DFT results

1. Rb2LiNbSe4 (Fddd): r2SCAN+rVV10 with independent particles and HSE06's gap, where absorption reaches 1 per μm photon energy at which absorption reaches 1 per μm 2.81 eV
2. Al2SiTe (C2/m): r2SCAN+rVV10 with independent particles and HSE06's gap, where absorption reaches 1 per μm (remark: by direct transitions alone, 1.28 eV above the indirect gap) photon energy at which absorption reaches 1 per μm 1.93 eV